When BaRuO4F in No. 12 is calculated with DFT-PBEsol, the highest spin magnetic moment among all atomic sites is 0.404 μ_B. When CoTeO3 in No. 62 is calculated with hybrid DFT (HSE06) (remark: not the ground state), the highest spin magnetic moment among all atomic sites is 2.710 μ_B.